First-principles data

1. reaction Ta(NH3)Cp(CO)3* → Ta(NH3)Cp(CO)2* + CO* on N-terminated ε-TaN(10-11): harmonic transition-state theory on r2SCAN+rVV10//rev-vdW-DF2 (remark: the same calculation in rev-vdW-DF2 missed its lab check on barriers; the barrier may be too low, as DFT didn't follow the whole path) base-10 logarithm of the forward reaction rate constant in s⁻¹ at 200 °C 7.1, base-10 logarithm of the forward reaction rate constant in s⁻¹ at 300 °C 8.1, base-10 logarithm of the forward reaction rate constant in s⁻¹ at 400 °C 8.7
2. reaction Al(N(CH3)2)3* → Al(N(CH3)2)2* + N(CH3)2* on Al/Sc-terminated Al3Sc(111) precovered with 2.5 (Cp) per nm², 2.03 nm² cell: harmonic transition-state theory on rev-vdW-DF2 (remark: this method missed its lab check on clean surfaces' barriers; the surface itself rearranges; may be too fast, as any rise to the separated fragments isn't counted) base-10 logarithm of the forward reaction rate constant in s⁻¹ at 200 °C 5.8, base-10 logarithm of the forward reaction rate constant in s⁻¹ at 300 °C 7.1, base-10 logarithm of the forward reaction rate constant in s⁻¹ at 400 °C 8.1, log10 of the unblocked reaction probability per gas-surface encounter at 300 °C (no blocking by the layer) -5.2
3. reaction Cu(P(CH3)3)(Cp)* → Cu(cyclo[CCHCHCHCH])(P(CH3)3)* + H* on Cu(111): harmonic transition-state theory on rev-vdW-DF2 (remark: this method missed its lab check on barriers) base-10 logarithm of the forward reaction rate constant in s⁻¹ at 200 °C 0.0, base-10 logarithm of the forward reaction rate constant in s⁻¹ at 300 °C 2.2, base-10 logarithm of the forward reaction rate constant in s⁻¹ at 400 °C 3.7, log10 of the reaction probability per incident gas molecule at 300 °C -0.4
4. the reaction NiCp(NO)* → Ni(Cp)* + NO* on Ni-terminated δ-Ni2Si(100) (axes b < a < c) precovered with 2.9 N(CH3)2 per nm², 1.05 nm² cell: harmonic transition-state theory on optB88-vdW//rev-vdW-DF2 (remark: the same calculation in rev-vdW-DF2 missed its lab check on clean surfaces' barriers; the layer rearranges into a higher form than its reference, and a lower one may exist; an adsorbate's ring lies on the surface, and has nearly left its metal; the barrier may be too high, as the path starts above the reactants' lowest state; may be too fast, as any rise to the separated fragments isn't counted) base-10 logarithm of the forward reaction rate constant in s⁻¹ at 200 °C 5.5, base-10 logarithm of the forward reaction rate constant in s⁻¹ at 300 °C 6.8, base-10 logarithm of the forward reaction rate constant in s⁻¹ at 400 °C 7.7
5. the reaction Si3H8* → SiH3SiH2* + SiH3* on Si-terminated NbSi2(10-12) precovered with 5.2 I per nm², 1.53 nm² cell: harmonic transition-state theory on rev-vdW-DF2 (remark: this method missed its lab check on clean surfaces' barriers; an adsorbed state may be short-lived; DFT didn't follow the whole path) base-10 logarithm of the forward reaction rate constant in s⁻¹ at 200 °C 2.2, base-10 logarithm of the forward reaction rate constant in s⁻¹ at 300 °C 3.8, base-10 logarithm of the forward reaction rate constant in s⁻¹ at 400 °C 5.0
6. surface reaction MoO$_{2}$F$_{2}$_ads → MoO$_{2}$F_ads + F_ads on Mo(110) with 14.3 × 10¹⁴ cm⁻² of preadsorbed Al, 1.12 nm² cell: harmonic transition-state theory on rev-vdW-DF2 (remark: this method missed its lab check on clean surfaces' barriers; an adsorbed state may be short-lived; it may split as it lands; may be too fast, as any rise to the separated fragments isn't counted) base-10 logarithm of the forward reaction rate constant in s⁻¹ at 200 °C 12.5, base-10 logarithm of the forward reaction rate constant in s⁻¹ at 300 °C 12.6, base-10 logarithm of the forward reaction rate constant in s⁻¹ at 400 °C 12.6
7. elementary step SiH$_{3}$Cl* → SiH$_{2}$Cl* + H* on CoSi$_{2}$(111) (Si termination) with CO pre-adsorbed at 3.6 per nm², 1.12 nm² cell: harmonic transition-state theory on RPBE//rev-vdW-DF2 (remark: DFT didn't follow the whole path; the reactant is unbound in this method, so this means little) base-10 logarithm of the forward reaction rate constant in s⁻¹ at 200 °C 3.4, base-10 logarithm of the forward reaction rate constant in s⁻¹ at 300 °C 4.8, base-10 logarithm of the forward reaction rate constant in s⁻¹ at 400 °C 5.9
8. reaction Ni(acac)2* → Ni(acac)* + acac* on Al-terminated NiAl(100), acac: acetylacetonate: harmonic transition-state theory on RPBE//rev-vdW-DF2 base-10 logarithm of the forward reaction rate constant in s⁻¹ at 200 °C 9.2, base-10 logarithm of the forward reaction rate constant in s⁻¹ at 300 °C 9.8, base-10 logarithm of the forward reaction rate constant in s⁻¹ at 400 °C 10.3, base-10 logarithm of the per-site reverse rate constant in s⁻¹ at 300 °C and unit coverages 2.0, log10 of the reaction probability per incident gas molecule at 300 °C 0.0
9. the reaction CH3NC(CH3)NCH* → CH2NC(CH3)NCH* + H* on Al/Ru-terminated RuAl(110): harmonic transition-state theory on rev-vdW-DF2 (remark: this method missed its lab check on barriers) base-10 logarithm of the forward reaction rate constant in s⁻¹ at 200 °C 6.5, base-10 logarithm of the forward reaction rate constant in s⁻¹ at 300 °C 7.5, base-10 logarithm of the forward reaction rate constant in s⁻¹ at 400 °C 8.3, base-10 logarithm of the per-site reverse rate constant in s⁻¹ at 300 °C and unit coverages 6.6
10. reaction Si2H6* → SiH3SiH2* + H* on Si-terminated C54-TiSi2(111) precovered with 3.9 (Cp) per nm², 1.82 nm² cell: harmonic transition-state theory on optB88-vdW//rev-vdW-DF2 (remark: the same calculation in rev-vdW-DF2 missed its lab check on clean surfaces' barriers; the layer has a lower arrangement that the search missed; the saddle has no imaginary mode on a rigid slab; getting through the layer probably has a higher barrier) base-10 logarithm of the forward reaction rate constant in s⁻¹ at 200 °C 1.7, base-10 logarithm of the forward reaction rate constant in s⁻¹ at 300 °C 3.2, base-10 logarithm of the forward reaction rate constant in s⁻¹ at 400 °C 4.2, log10 of the unblocked reaction probability per gas-surface encounter at 300 °C (no blocking by the layer) -8.5
11. dissociation of Mo(NH)(PF$_{3}$)* into Mo(PF$_{3}$)* and NH* on Mo/N-terminated β-Mo$_{2}$N(001): harmonic transition-state theory on rev-vdW-DF2 (remark: this method missed its lab check on barriers; close to its periodic image, so may depend on the cell's size; only an estimate, as no saddle converged) base-10 logarithm of the forward reaction rate constant in s⁻¹ at 200 °C 10.9, base-10 logarithm of the forward reaction rate constant in s⁻¹ at 300 °C 11.6, base-10 logarithm of the forward reaction rate constant in s⁻¹ at 400 °C 12.0, base-10 logarithm of the per-site reverse rate constant in s⁻¹ at 300 °C and unit coverages 13.1
12. Langmuir–Hinshelwood step Si$_{2}$H$_{6}$* + Cl* → SiH$_{3}$SiH$_{2}$* + HCl* on Cl-precovered (9.2 Cl per nm²), Si-terminated TaSi$_{2}$(10$\bar{1}$2), 1.53 nm² cell: harmonic transition-state theory on rev-vdW-DF2 (remark: this method missed its lab check on clean surfaces' barriers; the surface itself rearranges; the layer rearranges into a lower form than its reference; it may split as it lands; the layer rearranges into a higher form than its reference, and a lower one may exist; an adsorbed state may be short-lived; the layer has a lower arrangement that the search missed; the barrier may be too high, as the path starts above the reactants' lowest state; may include a further rebuilding of the surface; the layer is metastable) lg(k$_{f}$/s⁻¹) at 200 °C, site-normalised, unit coverages -17.8, lg(k$_{f}$/s⁻¹) at 300 °C, site-normalised, unit coverages -12.7, lg(k$_{f}$/s⁻¹) at 400 °C, site-normalised, unit coverages -9.1
13. reaction Al(CH3)2(Cp)* → Al(CH3)2* + (Cp)* on Al-terminated Ni2Al3(10-11): harmonic transition-state theory on r2SCAN+rVV10//rev-vdW-DF2 (remark: the same calculation in rev-vdW-DF2 missed its lab check on barriers; an adsorbate's ring lies on the surface, and has nearly left its metal) base-10 logarithm of the forward reaction rate constant in s⁻¹ at 200 °C 12.9, base-10 logarithm of the forward reaction rate constant in s⁻¹ at 300 °C 13.1, base-10 logarithm of the forward reaction rate constant in s⁻¹ at 400 °C 13.1
14. reaction AlH2(Cp)* → AlH(Cp)* + H* on Al/Cu-terminated η2-CuAl(001) (axes b < c < a): harmonic transition-state theory on RPBE//rev-vdW-DF2 (remark: no saddle was found on the path) base-10 logarithm of the forward reaction rate constant in s⁻¹ at 200 °C 11.4, base-10 logarithm of the forward reaction rate constant in s⁻¹ at 300 °C 11.8, base-10 logarithm of the forward reaction rate constant in s⁻¹ at 400 °C 12.2, base-10 logarithm of the per-site reverse rate constant in s⁻¹ at 300 °C and unit coverages 13.1, log10 of the reaction probability per incident gas molecule at 300 °C 0.0
15. reaction Rh(EtCp)(chd)* + O* → Rh(cyclo[C(CHCH3)CHCHCHCH])(chd)* + OH* on Rh(211) precovered with 7.9 O per nm², 1.78 nm² cell, chd: 1,3-cyclohexadiene: harmonic transition-state theory on rev-vdW-DF2 (remark: this method missed its lab check on clean surfaces' barriers; the layer rearranges into a higher form than its reference, and a lower one may exist; an adsorbate's ring lies on the surface, and has nearly left its metal; may be too fast, as any rise to the separated fragments isn't counted) lg(k$_{f}$/s⁻¹) at 200 °C, site-normalised, unit coverages 3.1, lg(k$_{f}$/s⁻¹) at 300 °C, site-normalised, unit coverages 4.9, lg(k$_{f}$/s⁻¹) at 400 °C, site-normalised, unit coverages 6.2
16. the reaction SiH3N(CH3)2* → N(CH3)2* + SiH3* on Si-terminated tetragonal MoSi2(112) precovered with 2.4 (CH3)3CN per nm², 1.65 nm² cell: harmonic transition-state theory on rev-vdW-DF2 (remark: this method missed its lab check on clean surfaces' barriers; DFT didn't follow the whole path; may be too fast, as any rise to the separated fragments isn't counted) base-10 logarithm of the forward reaction rate constant in s⁻¹ at 200 °C -3.2, base-10 logarithm of the forward reaction rate constant in s⁻¹ at 300 °C -0.9, base-10 logarithm of the forward reaction rate constant in s⁻¹ at 400 °C 0.7, log10 of the unblocked reaction probability per gas-surface encounter at 300 °C (no blocking by the layer) -14.1